Formula, Symmetry, Theory, Result
BiCd(BF4)F6, P21/c, r²SCAN, EFG tensor eigenvalue Vzz for B 0.108 ×10²¹ V/m²; asymmetry parameter of the electric field gradient at B 0.27; B quadrupolar coupling constant CQ (absolute value) 0.106 MHz; highest ν_NQR(B) 0.054 MHz
CuAuSn6, C2/m, r²SCAN, mean atomic volume 27 Å3/atom
MgAu2Zn2Ga2, C2/m, r²SCAN, absorptive part of the interband relative permittivity at 0.5 eV 38; absorptive part of the interband relative permittivity at 0.75 eV 27; absorptive part of the interband relative permittivity at 1 eV 20; absorptive part of the interband relative permittivity at 1.25 eV 17; absorptive part of the interband relative permittivity at 1.5 eV 18; absorptive part of the interband relative permittivity at 2 eV 24
LaPd3Ga9, C2/m, r²SCAN, EFG tensor eigenvalue Vzz for La -4.55 ×10²¹ V/m²; asymmetry parameter of the electric field gradient at La 0.42; La quadrupolar coupling constant CQ (absolute value) 22.6 MHz; highest ν_NQR(La) 4.77 MHz
GdCr2Si2, I4/mmm, r²SCAN, Si 3p orbital occupancy per atom 3.1; band center ε_3p − EF of occupied Si states -2.95 eV
Ca3Rh2Zn3, Cmcm, r²SCAN, intensity reflection coefficient at 450 nm 54 %; intensity reflection coefficient at 550 nm 56 %; intensity reflection coefficient at 633 nm 57 %; intensity reflection coefficient at 650 nm 58 %
GdFe6Ga6, Immm, r²SCAN, calculated energy gap 0.0 eV
CaRh2B2N, I4/mmm, r²SCAN, absorptive part of the interband relative permittivity at 0.5 eV 5.7; absorptive part of the interband relative permittivity at 0.75 eV 10; absorptive part of the interband relative permittivity at 1 eV 14; absorptive part of the interband relative permittivity at 1.25 eV 14; absorptive part of the interband relative permittivity at 1.5 eV 18; absorptive part of the interband relative permittivity at 2 eV 16
La4GeTe3, Cmmm, r²SCAN+rVV10, average interband ε₂ between 800 and 2500 nm 5.0
Rb2AgVBr6, C2/m, r²SCAN+U+rVV10, mean atomic volume 31 Å3/atom
C3H16F7N, P6_3, r²SCAN+rVV10, energy separation between the two highest valence bands 0.00 eV
Rb3AuTe2, R-3c, r²SCAN+rVV10, effective mass of electrons in the (001) plane 0.66 m0; electron effective mass along c 0.19 m0
Rb2AgCuCl6, I4/mmm, r²SCAN+rVV10, enthalpy of formation -1.4 eV atom⁻¹
BaSrGeO4, P2_1/m, r²SCAN, C44 19.8 GPa; C55 37.4 GPa; C66 8.5 GPa; C15 -27.5 GPa; C25 -1.9 GPa; C35 -5.1 GPa
Ti4V2C3S3, C2/c, r²SCAN, net magnetization 0.0 μB per atom
Ba2LaIn2Bi4, C2/m, r²SCAN+rVV10, Bader partial charge averaged over Ba sites 1.29 e; Bader partial charge averaged over La sites 1.51 e; Bader partial charge averaged over In sites 0.16 e; Bader partial charge averaged over Bi sites -1.10 e
Ca3B2N4, Pnnm, r²SCAN shifted to the HSE06 gap, energy at which direct absorption first reaches 1 per micrometre 4.59 eV; calculated absorption edge offset above Eg 1.02 eV; energy at which direct absorption first reaches 10 per micrometre 4.94 eV; direct absorption coefficient at 589 nm 0.00 per μm; maximum theoretical PV efficiency for a 0.5-micrometer-thick absorber (direct absorption only) 0.0 %
Ni2Cu3In, P6/mmm, r²SCAN, hyperbolic spectral bandwidth Δ(ħω) 0.00 eV; average interband ε₂ between 800 and 2500 nm 32
C6H4N2O7U, C2, r²SCAN+rVV10, elastic shear modulus 9.7 GPa; E 25.0 GPa; Poisson's ratio 0.28; crystallographic density Dx 3.00 g cm⁻³; bulk modulus (K) 16.7 GPa; universal anisotropy index A^U 3.2
SnVSbO6, P-31c, r²SCAN+U, magnitude of the spin contribution to the vanadium magnetic moment in the presence of SOC 1.53 Bohr magnetons
KEuMo2O8, P-1, r²SCAN, C24 -5.4 GPa; C25 4.3 GPa; C26 -1.0 GPa; C34 -2.9 GPa; C35 5.9 GPa; C36 -4.1 GPa
Ba2In2O5, C2/c, r²SCAN, band gap pressure coefficient 24.1 meV/GPa; calculated ∂Eg/∂(ln V) -2.49 eV; calculated derivative of the smallest direct gap with respect to ln V -2.49 eV; bulk modulus (K) 104 GPa
V4O5F7, P1, r²SCAN+U, band gap pressure coefficient -20.1 meV/GPa; calculated ∂Eg/∂(ln V) 0.57 eV; calculated derivative of the smallest direct gap with respect to ln V 0.54 eV; d ln M/d ln V 0.14; bulk modulus (K) 28.6 GPa
RbNiPuBr6, P-31c, r²SCAN+U, hull distance 45 meV/atom; crystallographic density Dx 4.34 g cm⁻³
Fr2NaAmI6, Fm-3m, r²SCAN+rVV10, enthalpy of formation -1.6 eV atom⁻¹
Sr2Zn3Ga4Sn, P-4m2, r²SCAN, intensity reflection coefficient at 450 nm 60 %; intensity reflection coefficient at 550 nm 58 %; intensity reflection coefficient at 633 nm 54 %; intensity reflection coefficient at 650 nm 54 %
Ba6Au5Bi, Immm, r²SCAN, Ba 5p orbital occupancy per atom 6.0; band center ε_5p − EF of occupied Ba states -14.34 eV; Au 5d orbital occupancy per atom 9.9; band center ε_5d − EF of occupied Au states -4.44 eV; Bi 6s orbital occupancy per atom 1.9; band center ε_6s − EF of occupied Bi states -10.38 eV
La6InSb, P4/mmm, r²SCAN, enthalpy of formation -0.6 eV atom⁻¹
Sc2Ni3Si5, Ibam, r²SCAN, absorptive part of the interband relative permittivity at 0.5 eV 52; absorptive part of the interband relative permittivity at 0.75 eV 48; absorptive part of the interband relative permittivity at 1 eV 37; absorptive part of the interband relative permittivity at 1.25 eV 28; absorptive part of the interband relative permittivity at 1.5 eV 24; absorptive part of the interband relative permittivity at 2 eV 19
Hf2Zn, I4/mcm, r²SCAN, C_abs/V of a small sphere in water (400–700 nm) 15 μm²/μm³; C_abs/V of a small sphere in water (700–1350 nm) 4.4 μm²/μm³
Sr2PdAuIn4, Amm2, r²SCAN, Fermi-level density of states g(EF) in the presence of SOC 0.38 per eV per atom
Fe2CoGa, P4/mmm, r²SCAN, closest Co–Ga contact distance 2.55 angstrom; first-neighbor distance r(Fe–Fe) 2.55 angstrom